orthorhombic ordered Hg0.6Zn0.4Te(010) surface (#44), 11.2 Å film / HSE12s (remark: doubtful: it includes the strain energy of another functional's geometry) / surface energy γ 0.2 J/m²
rhombohedral ordered Mg0.4Zn0.6S0.2Se0.8(11-20) surface (#160), 6.0 Å film / PET-OMat-S (machine-learned potential) / surface energy γ 0.4 J/m²
Cu2HgSiSe2Te2 (Fmm2), (110) surface, 5.9 Å film / PBEsol / surface energy γ 0.4 J/m²
monoclinic NbO2 (niobium dioxide) (#14), (001)-oriented surface, 7.6 Å film / LDA (remark: doubtful: it includes the strain energy of another functional's geometry) / surface energy γ 1.5 J/m²
rhombohedral ordered Mg0.25Cd0.5Hg0.25Te(11-20) surface (#160), 11.5 Å film / WC (remark: doubtful: it includes the strain energy of another functional's geometry) / surface energy γ 0.3 J/m²
tetragonal Cr2As(100) surface (#129), 8.7 Å film / PET-OMat-S (machine-learned potential) / surface energy γ 1.6 J/m²
hexagonal close-packed nickel(11-20) surface, 6.1 Å film / EAM (force field) / surface energy γ 2.0 J/m² [expt.: Ni (Fm-3m): mean surface energy 1.82 J/m²]
monoclinic Cu2Ag7(100) surface (#12), 4.3 Å film / r²SCAN / surface energy γ 1.2 J/m²
tetragonal Pd3Ti5(110) surface (#123), 6.1 Å film / N12 (remark: doubtful: it includes the strain energy of another functional's geometry) / surface energy γ 2.0 J/m²
tetragonal Al5Ir4Nb(110) surface (#123), 6.3 Å film / r²SCAN / surface energy γ 2.2 J/m²
Mo3Co3Al2 (R32), (10-10) surface, 10.0 Å film / EAM (force field) / surface energy γ 1.7 J/m²
tetragonal FeSrB(100) surface (#129), 9.2 Å film / PBEsol / surface energy γ 1.4 J/m²
Ti3MoCu2 (P4/mmm), (110) surface, 4.4 Å film / HSE06 (remark: doubtful: it includes the strain energy of another functional's geometry) / surface energy γ 2.0 J/m²
TiRuRhZn (P4mm), (110) surface, 4.3 Å film / r²SCAN / surface energy γ 2.2 J/m²
hexagonal Pb3Ca5(10-11) surface (#193), 13.0 Å film / HSE12s (remark: doubtful: it includes the strain energy of another functional's geometry) / surface energy γ 0.6 J/m²
trigonal CuLaS2(11-20) surface (#156), 10.1 Å film / r2SCAN+rVV10 / surface energy γ 0.7 J/m²
rhombohedral KFrI2(10-10) surface (#166), 9.0 Å film / TM (remark: doubtful: it includes the strain energy of another functional's geometry) / surface energy γ 0.2 J/m²
orthorhombic NiRuTi2Ge2(100) surface (#31), 5.7 Å film / PBEsol (remark: doubtful: the cells may differ in a second way, such as a distortion that only some of them made, so their differences needn't come from the stated change) / surface energy γ 2.2 J/m²
η-Ni3Ti(0001) surface (#194), 18.5 Å film / LDA (remark: doubtful: it includes the strain energy of another functional's geometry) / surface energy γ 2.6 J/m²
Sr3Ga4 (Immm), (010) surface, 4.7 Å film / PET-OMat-S (machine-learned potential) / surface energy γ 0.5 J/m²
ScPdAuAg (I-4m2), (100) surface, 6.0 Å film / PBEsol / surface energy γ 1.6 J/m²
CaY2Ru (P4/mmm), (110) surface, 9.6 Å film / r2SCAN+rVV10 / surface energy γ 1.1 J/m²
tetragonal NiSb2O6 (nickel antimonate) (#136), (100)-oriented surface, 4.7 Å film / PBEsol / surface energy γ 1.3 J/m²
ScMoB2 (Amm2), (010) surface, 6.5 Å film / rev-vdW-DF2 (remark: doubtful: it includes the strain energy of another functional's geometry) / surface energy γ 3.3 J/m²
monoclinic Sn3AuSb(001) surface (#14), 5.9 Å film / r2SCAN+rVV10 (remark: doubtful: it includes the strain energy of another functional's geometry) / surface energy γ 0.5 J/m²
LiBeN (P21/c), (001) surface, 7.1 Å film / PBEsol / surface energy γ 2.6 J/m²
orthorhombic Pd3HfSc2Ge3(010) surface (#38), 17.4 Å film / HSEsol (remark: doubtful: it includes the strain energy of another functional's geometry) / surface energy γ 1.9 J/m²
Fe7Co (I4/mmm), (100) surface, 9.9 Å film / r²SCAN / surface energy γ 2.6 J/m²
Y2ZrSb3 (I4/mmm), (001) surface, 9.0 Å film / PBEsol / surface energy γ 0.6 J/m²
orthorhombic Zn2MoHf2(100) surface (#65), 7.3 Å film / rev-vdW-DF2 (remark: doubtful: it includes the strain energy of another functional's geometry) / surface energy γ 2.0 J/m²
trigonal Al3Cu4Ag(11-20) surface (#156), 5.5 Å film / SevenNet-0 (machine-learned potential) / surface energy γ 1.0 J/m²
trigonal SrTa2O6 (strontium metatantalate) (#162), (10-11)-oriented surface, 10.4 Å film / LDA (remark: doubtful: it includes the strain energy of another functional's geometry) / surface energy γ 0.9 J/m²